{"compound": "ZnSn3O4", "space_group": "P4mm", "method": "rVV10", "m_h* (harmonic average over directions) [mₑ]": 0.903}
{"compound": "FeSc2NaO6", "space_group": "R-3", "method": "DFT-PBEsol", "lowest optical phonon frequency at Γ (imaginary shown as negative) [1/cm]": 156.6}
{"compound": "Li3LaBa2O7", "space_group": "Pmmm", "method": "PET-OMat-S (machine-learned potential)", "remark": "without LO-TO splitting", "highest phonon wavenumber at q = 0 (without LO–TO splitting) [1/cm]": 613}
{"compound": "Cu2In", "space_group": "Amm2", "system": "on the lattice of Ag2In", "method": "DFT-PBE", "⟨d_NN⟩ [Å]": 2.711, "average nearest-neighbor distance at the 12-coordinate Cu site [Å]": 3.009}